Computed values

[LDA] In4AlP4As [Imm2], +3% biaxial strain in the (010) plane: calculated E_gap = 0.19 eV
[HSE] BaZn3In [I4mm] (remark: without LO-TO splitting): top zone-centre optical mode = 148 cm-1
[GW (G₀W₀@PBE)] LaTeCl [P6_3mc]: calculated smallest valence-to-conduction band gap at the same k-point = 4.106 eV
[SevenNet-l3i5 (machine-learned potential)] PdIn2F6 [Fm-3m]: lowest ω_opt(Γ) (< 0 if imaginary) = -127.1 cm-1
[SCAN+rVV10] NaAlGeO4 [I-4] (remark: doubtful): orientationally averaged effective hole mass (harmonic average) = 3.073 m0
[r2SCAN+D3(BJ)] Cu2SiS3 [Cmc21]: average high-frequency dielectric constant = 7.817, polarization-averaged long-wavelength refractive index = 2.796
[GGA-PBEsol] Ti4Pt3NiGe4 [R3m]: orientationally averaged effective hole mass (harmonic average) = 0.799 m0, isotropic shear modulus μ (Hill approximation) = 67.85 GPa, VRH Young's modulus = 178.9 GPa, elastic modulus C11 = 262.7 GPa, elastic modulus C12 = 119.9 GPa
[HSEsol] CaZnSi [Cmcm]: average volume per atom = 20.7 Å^3/atom
[GGA-PBEsol] LaLuPS [R3m]: bulk modulus K = 91 GPa
[TPSS] Nb2Mo4IrGa [Pm]: calculated E_gap = 0.00 eV
[rev-vdW-DF2] Cs2RbKH4 [P4/mmm]: maximum zone-centre phonon frequency ω_max of the modelled cell = 708.8 cm-1
[GGA-PBEsol] YTl2BiSe4 [P2/m]: bulk modulus K = 44 GPa